First-principles data

freestanding (001)-oriented tetragonal HfO2 (P42/nmc) thin film with a thickness of 6 cation layers, indexed on a 3.6 × 3.6 × 5.2 Å cell, with 1 × (O replaced by NH) on each face per 25 Å² cell; r2SCAN+rVV10 (remark: not checked against measurements; the bare film is only metastable; it may have no barrier to the lower form; only metastable); energy change from the bare film (per O replaced by NH, taking up NH3 and giving off H2O, negative if favorable): 0.982 eV
unsupported (100) nanosheet comprising 6 cationic layers of orthorhombic Pbcn-ZrO2, indexed on a 5.0 × 5.6 × 5.2 Å cell, with 2 H2O taken up on each face per 29 Å² cell; r2SCAN+rVV10 (remark: this method missed its lab check; the Pbcn crystal isn't quite a minimum; the bare film is only metastable); energy change from the bare film (per H2O taken up, negative if favorable): -2.184 eV
freestanding (100)-oriented tetragonal Hf0.5Zr0.5O2 (P42/nmc) thin film with a thickness of 8 cation layers, indexed on a 3.6 × 3.6 × 5.2 Å cell, Hf and Zr in alternate planes, with 3 H2O taken up on each face per 37 Å² cell; r2SCAN+rVV10 (remark: this method missed its lab check; the bare film is only metastable; it may have no barrier to the lower form; only metastable); energy change from the bare film (per H2O taken up, negative if favorable): -1.592 eV